Computed values

| compound | symmetry | system | theory | atomic volume [Å^3/atom] |
|---|---|---|---|---|
| ordered CoNiSn0.5Si0.5 | Pmc21, no. 26 | - | PET-OMat-S (machine-learned potential) | 12.4 |
| CuGa2Te4 | I-42m, no. 121 | started as Fmm2 | DFT (PBEsol) | 28.1 |